DFT results

Formula	Space group	Method	Elastic constant C44 [GPa]	Poisson's ratio (Hill average)	Longitudinal speed of sound in a polycrystal [km/s]	Transverse speed of sound in a polycrystal [km/s]	Elastic Debye temperature [K]
cubic AuMgPdZr	F-43m	PBEsol+SOC	45.39	0.382	4.270	1.866	241.2
BaInCu2	R3m	SevenNet-l3i5 (machine-learned potential)	8.40	0.352	3.221	1.538	174.0